## Cu2AgPt9 (P4/mmm, tetragonal), In_{Ag} defect, substitution level 1/4
SevenNet-0 (machine-learned potential) results
substitution energy E_sub: -1.8 eV

## lithium ytterbium sulfide (R-3m, rhombohedral), Cl_{S} defect, substitution level 1/14
mBEEF results
remark: doubtful: it includes the strain energy of another functional's geometry
substitution energy E_sub: 0.9 eV

## Yb4Rh7Sb6 (Im-3m), Pb substituting for Sb, 1 in 24
r²SCAN+rVV10 results
remark: doubtful: it includes the strain energy of another functional's geometry
substitution energy E_sub: 1.0 eV

## discandium carbide (P-3m1, trigonal), vanadium dopant on a Sc site, substitution level 1/18
HSE06 results
remark: doubtful: it includes the strain energy of another functional's geometry
substitution energy E_sub: 1.0 eV

## MnMg2CaSe4 (Fmmm, orthorhombic), P_{Se} defect (next to 1 Ca, 4 Mg and 1 Mn), substitution level 1/16
r2SCAN results
substitution energy E_sub: 2.2 eV

## SiBiSe3 (R-3, rhombohedral), Al_{Si} defect, substitution level 1/6
r²SCAN+D3(BJ) results
substitution energy E_sub: -0.1 eV

## ZrTiSe4 (P2/m), Ce substituting for Zr, 1 in 4
r²SCAN+D3(BJ) results
substitution energy E_sub: -0.1 eV

## BaTiO3 (C2221), Sr substituting for Ba (site 1 of 2), 1 in 6
r²SCAN+rVV10 results
substitution energy E_sub: 0.1 eV

## Mo2WTiSi8 (P4/mmm, tetragonal), Ag_{Mo} defect, substitution level 1/8
PBEsol results
substitution energy E_sub: 3.9 eV

## Mo3Nb2Ti (P4/mmm, tetragonal), Ta_{Nb} defect, substitution level 1/8
PET-OMat-S (machine-learned potential) results
substitution energy E_sub: -0.2 eV

## ZnCu2SiS2Se2 (Fmm2, orthorhombic), Ga_{Si} defect, substitution level 1/4
r2SCAN results
substitution energy E_sub: -0.2 eV

## Sc4RhNi2Zn (R-3m), Ag substituting for Rh, 1 in 4
r2SCAN results
substitution energy E_sub: 1.9 eV

## EuPt4In (F-43m), La substituting for Eu, 1 in 4
HSE06 results
substitution energy E_sub: -1.3 eV

## magnesium peroxide (Pa-3, cubic), Pd_{Mg} defect, substitution level 1/16
r²SCAN+D3(BJ)-ATM results
substitution energy E_sub: 6.0 eV

## hexagonal GST-147, Re_{Sb} defect (site 1 of 2), substitution level 1/12
LDA results
remark: doubtful: it includes the strain energy of another functional's geometry
substitution energy E_sub: 1.9 eV

## L21 AlCo2Mn, Zr_{Co} defect, substitution level 1/16
PBEsol results
remark: doubtful: two programs disagree under PBEsol
substitution energy E_sub: 2.1 eV

## PdSrP (P6_3/mmc, hexagonal), As_{P} defect, substitution level 1/8
optB88-vdW results
remark: doubtful: it includes the strain energy of another functional's geometry
substitution energy E_sub: 0.2 eV

## AgPd2Y4 (R-3m, rhombohedral), In_{Pd} defect, substitution level 1/8
HSE06 results
substitution energy E_sub: 0.7 eV

## GaAgV (P4/nmm, tetragonal), Ta_{V} defect, substitution level 1/8
HSE06 results
substitution energy E_sub: 0.5 eV

## Pt2ScSi2 (P4/nmm, tetragonal), Sb_{Si} defect (4-fold site), substitution level 1/16
r²SCAN+rVV10 results
substitution energy E_sub: 1.6 eV

## Co2La (Fd-3m, cubic), Fe_{Co} defect, substitution level 1/16
SevenNet-l3i5 (machine-learned potential) results
substitution energy E_sub: 0.1 eV

## Cu2ZnSiSe4 (Pmn21), Sb substituting for Zn, 1 in 4
PET-OMat-S+D3(BJ) (machine-learned potential) results
substitution energy E_sub: 2.3 eV

## Sn2GeSi9 (P1, triclinic), P_{Sn} defect (next to 2 Ge and 2 Si), substitution level 1/4
HSE06 results
remark: doubtful
substitution energy E_sub: 0.1 eV

## SnGe5 (Cm), In substituting for Sn, 1 in 6
PBEsol results
remark: doubtful
substitution energy E_sub: 0.3 eV

## wolframite-type indium vanadate, Zn_{In} defect, substitution level 1/4
HSE06 results
remark: doubtful: it includes the strain energy of another functional's geometry
substitution energy E_sub: 2.9 eV

## Sn4S6SeTe (P3m1), Sb substituting for Sn (site 4 of 4), 1 in 16
HSE06+D3(BJ) results
substitution energy E_sub: 1.3 eV

## Sn2CuNi (P-3m1, trigonal), In_{Sn} defect, substitution level 1/18
SevenNet-0 (machine-learned potential) results
substitution energy E_sub: 0.1 eV

## vanadium(V) oxide (P-1, triclinic), As_{V} defect (5-fold site), substitution level 1/8
HSE06 results
remark: doubtful: it includes the strain energy of another functional's geometry
substitution energy E_sub: 5.3 eV

## L12 TiIr3 (Pm-3m), W substituting for Ir, 1 in 24
PBEsol results
substitution energy E_sub: 1.1 eV

## Ni7Sc3P4 (C2/m, monoclinic), Cu_{Ni} defect (site 2 of 4), substitution level 1/14
PBEsol results
substitution energy E_sub: 0.6 eV

## In2AcRbBr6 (R3, rhombohedral), Mg_{In} defect (site 1 of 2), substitution level 1/6
r2SCAN results
substitution energy E_sub: -0.1 eV

## D019 WIr3 (P63/mmc), Pd substituting for W, 1 in 6
GAM results
remark: doubtful: it includes the strain energy of another functional's geometry
substitution energy E_sub: 2.0 eV